tetragonal Pt₂Ge (I4/mmm) by DFT-PBEsol -> density of states within about 0.4 eV of the Fermi level 0.272 states/eV per atom
trigonal Hf₂Se₃Te (P3m1) by DFT (LDA) -> density of states within about 0.4 eV of the Fermi level 0.177 states/eV per atom
B1 indium mononitride, neutral interstitial H, 32-site supercell by DFT (LDA) -> density of states within about 0.4 eV of the Fermi level 0.052 states/eV per atom
tetragonal Ba₂Pd₄BiAs₃ (I4mm), Cu-for-Pd substitution, 12.5% Cu-doped by WC -> density of states within about 0.4 eV of the Fermi level 0.421 states/eV per atom